Calculated properties

1. BaSrF₂I₂ (space group Imma): PBE volume 31 Å³/atom
2. Ti₃Nb₂N₅ (space group I4/mmm), P substituting for N (PN) (next to 6 Ti), 20% P-doped: PBEsol lattice constant a 3.074 Å, lattice constant c 23.90 Å, mean distance from the doped site to its 6 nearest neighbours 2.498 Å, change in volume per atom 15.00 %